DFT results

At the r2SCAN level, a near-interface Si vacancy bearing 2 H atoms in the Si3N4/Si(001) stack (1.2 angstroms inside the silicon from interface 1) (remark: one site in one model; includes a wider rearrangement of the stack; its rebonding leaves an atom further out short of a bond; not checked against measurements) shows a binding energy (positive if bound) relative to 2 separate atoms of interstitial H 8.5 Å into the Si (Fermi level at the VBM of Si) of 3.66 eV.